First-principles data

- ZrSn₂Se₄ (space group Pbam, orthorhombic): HSE06 calculated band gap Eg 1.01 eV
- antiperovskite Mn₃ZnN: r²SCAN net spin moment 0.00 Bohr magnetons per atom
- Ag₂IrO₄ (space group P2/m, monoclinic): r²SCAN mass density 6.65 g/cm3, signed distance to the hull of all other phases (positive above) 46 meV/atom, E_coh 3.92 eV/atom, density of states at the Fermi level 0.16 per eV per atom
- Ca2Ge (space group Pnma): r2SCANh net spin moment 0.00 Bohr magnetons per atom
- Gd₄Al₄O₁₁ (space group Pm, monoclinic): r2SCAN (on a learned potential's structures, which DFT didn't relax again where its forces were small, with any size correction from that potential's own relaxations) (remark: here with no correction for the supercell's size) Em(V_O) along the lowest-barrier path 1.52 eV
- Ti₄CuN₂ (space group Cmcm, orthorhombic): HSE06 calculated band gap Eg 0.00 eV
- Tb₂PbTe (space group I4₁/amd, tetragonal): r²SCAN ΔE for the lowest-energy site swap of two unlike atoms 0.31 eV
- Sm₄Mg₃Al (space group R-3m, rhombohedral): r²SCAN mass density 5.30 g/cm3, density of states at the Fermi level 1.00 per eV per atom
- CO (space group Pnma): HSE06+D3 calculated band gap Eg 7.67 eV
- FeNi31 (space group I4/mmm): r²SCAN bulk modulus K 219 GPa
- Cs4KLiGa2F12 (space group R-3m): r2SCAN+rVV10 bulk modulus K 40 GPa
- Sr7Pa4TiF44 (space group P1): r²SCAN mass density 4.43 g/cm3, signed distance to the hull of all other phases (positive above) 50 meV/atom, E_coh 5.09 eV/atom
- SrRhSn₄ (space group Cmcm, orthorhombic): r2SCAN+rVV10 mass density 7.49 g/cm3, signed distance to the hull of all other phases (positive above) 26 meV/atom, E_coh 4.11 eV/atom, density of states at the Fermi level 0.40 per eV per atom
- Ta₃Ni₇ (space group P-1, triclinic): r²SCAN shear modulus G 72 GPa, E-modulus 197 GPa
- ZrSnO₄ (space group Cmmm, orthorhombic): HSE06 calculated lowest direct bandgap 3.89 eV, bandgap calculated with spin–orbit coupling (SOC) 3.90 eV
- LaGdO₂ (space group R-3m, rhombohedral), neutral point defect V_{O}: r²SCAN vacancy-induced Δμ_tot 0.13 Bohr magnetons